First-principles data

compound  theory  remark  result
amorphous germanium-tellurium-selenium (48 at.% Ge, 14 at.% Te and 38 at.% Se)  r2SCAN+rVV10  a learned potential made the glass  mass density 4.968 g cm⁻³; E 28.0 GPa; average atomic coordination 2.92; average bond length 2.552 angstrom; formation energy per atom (E_form) -0.0767 eV/atom
a-Sn15.5In11.4Ga10O63.1  r2SCAN+rVV10  a learned potential made the glass  mass density 6.395 g cm⁻³; E 124 GPa; average cation CN 5.50; average bond length 2.060 angstrom; formation energy per atom (E_form) -1.83 eV/atom
amorphous Si47Te27Se26  r2SCAN+rVV10  a learned potential made the glass  mass density 3.729 g cm⁻³; E 27.0 GPa; average atomic coordination 2.94; average bond length 2.405 angstrom; formation energy per atom (E_form) -0.109 eV/atom
iron-silicon-boron metallic glass (69 at.% Fe, 17 at.% Si and 14 at.% B)  r2SCAN meta-GGA  a learned potential made the glass  mass density 6.829 g cm⁻³; average atomic coordination 12.0; average bond length 2.492 angstrom; formation energy per atom (E_form) -0.0643 eV/atom
amorphous silicon-tellurium-sulfur (8 at.% Si, 58 at.% Te and 34 at.% S)  r2SCAN+rVV10  a learned potential made the glass  mass density 4.526 g cm⁻³; E 17.6 GPa; average atomic coordination 2.31; average bond length 2.532 angstrom; formation energy per atom (E_form) -0.0500 eV/atom
amorphous arsenic-antimony-tellurium-selenium (24 at.% As, 16 at.% Sb, 36 at.% Te and 24 at.% Se)  r2SCAN+rVV10  a learned potential made the glass  mass density 5.307 g cm⁻³; E 19.6 GPa; average atomic coordination 2.53; average bond length 2.666 angstrom; formation energy per atom (E_form) 0.00642 eV/atom
amorphous germanium-antimony-selenium-sulfur (12 at.% Ge, 26 at.% Sb, 25 at.% Se and 37 at.% S)  r2SCAN+rVV10  a learned potential made the glass  mass density 4.144 g cm⁻³; E 17.4 GPa; average atomic coordination 2.54; average bond length 2.454 angstrom; formation energy per atom (E_form) -0.229 eV/atom
amorphous germanium-arsenic-tellurium (28 at.% Ge, 18 at.% As and 54 at.% Te)  a learned potential  -  mass density 5.211 g cm⁻³; number density 30.55 atoms/nm³; average coordination number Z 2.821